Calculated properties

Crystal, Symmetry, Theory, NN Pt–Ga separation [Å], Nearest-neighbour Ga–Ga distance [Å], NN Pt–In separation [Å]
PtInGa4, "P2_1/m, monoclinic", DFT (r2SCAN), 2.50, 2.66, 2.77